Simulation summary

DFT-PBEsol run on Au13Ag3 in Amm2, neutral Ag vacancy (next to 2 Ag and 10 Au), 32-atom cell, Au-rich finished: E_f = 0.6 eV
DFT-r2SCAN run on α-TeO2 in P41212, Ru incorporated on the Te sublattice, 1 of 8 replaced finished: substitution energy E_sub = 1.5 eV
DFT-r2SCAN run on monoclinic NiPtTe10 in C2/m finished: mass density = 7.170 g cm⁻³, ⟨d_NN⟩ = 2.715 angstrom, a-axis length = 10.41 angstrom, b = 8.140 angstrom, c-axis lattice parameter = 9.823 angstrom, interaxial angle β in the conventional cell = 121.7 degrees
DFT-PBEsol run on tetragonal ZrRuPdGa in I-4m2, neutral Ru-on-Zr antisite defect, 32 atoms per supercell finished: near-Fermi-level density of states (DOS, window half-width ≈ 0.4 eV) = 0.464 states/eV per atom
DFT-HSE06 run on α-Ta2C, Au incorporated on the Ta sublattice, 1 of 18 replaced finished: substitution energy E_sub = 3.9 eV
DFT-HSE06 run on tetragonal ZrNi2Si2 in I4/mmm (remark: doubtful: it includes the strain energy of another functional's geometry) finished: ΔE_f = -0.9 eV atom⁻¹
MS-B86bl run on trigonal InGa2PAs2 in P3m1, Si incorporated on the P sublattice (site 2 of 2), 1 of 8 replaced (remark: doubtful: it includes the strain energy of another functional's geometry) finished: substitution energy E_sub = 1.4 eV
vdW-DF2 run on monoclinic Ba3LaS4 (110) in P2/c, slab thickness = 11.1 Å (remark: doubtful: it includes the strain energy of another functional's geometry) finished: E_surf = 0.7 J/m²
mTASK run on monoclinic ordered In0.1Ga0.1Al0.8As0.4Sb0.6 in Pm finished: m_e* = 0.15 mₑ
PBEsol0 run on triclinic Cs3Li3Fe3AsS5 in P1, distant pair finished: calculated energy of the lowest unoccupied state relative to the highest occupied state = 1.701 eV, total spin moment per cell = 26 μ_B, largest atomic spin magnetic moment = 3.639 μ_B
DFT (LDA) run on trigonal PoSbBr in P3m1, freestanding sheet, 3-layer stack finished: cleavage energy E_cl = 0.6 J/m²
r2SCAN+D4 run on Ga4P2AsSb in Pm, neutral Ga-on-As antisite, 32-atom cell (remark: doubtful) finished: total spin moment per cell = 0.167 μ_B, largest atomic spin magnetic moment = 0.021 μ_B